{"formula": "orthorhombic Rb2PdSe2", "sg": "Immm", "xc": "r²SCAN", "compression modulus [GPa]": 30}
{"formula": "orthorhombic Lu3Pd2Ga9", "sg": "Immm", "case": "(001)-oriented surface", "xc": "r²SCAN", "vacuum work function [eV]": 3.76}
{"formula": "In10SnS14", "sg": "Pm", "xc": "HSE06", "calculated E_gap [eV]": 1.67}
{"formula": "La2NBr", "sg": "P63/mmc", "xc": "r²SCAN", "G-modulus [GPa]": 39, "Young's modulus E [GPa]": 99}
{"formula": "cubic Hf3Cu3N", "sg": "Fd-3m", "xc": "r²SCAN", "minimum anti-site pair energy [eV]": 2.19}
{"formula": "Ti5N2", "sg": "C2/c", "xc": "r²SCAN", "ρ_calc [g/cm³]": 4.83, "signed distance to the hull of all other phases (positive above) [meV/atom]": 30, "cohesive energy per atom [eV atom⁻¹]": 5.92, "DOS at the Fermi level [per eV per atom]": 0.52}
{"formula": "Tl4V2O7", "sg": "P-3m1", "xc": "HSE06", "calculated Eg^dir [eV]": 3.30, "calculated electronic band gap Eg with SOC included [eV]": 3.03}
{"formula": "monoclinic Hg2Ge2AsP3", "sg": "C2", "case": "F(i) center", "xc": "the study of a defect (r²SCAN, against HSE06's band edges)", "defect formation energy for a midgap Fermi level, minimized over the allowed atomic chemical potentials [eV]": 1.40, "interstitial E_f at EF = Eg/2 (elemental chemical potential) [eV]": -1.95}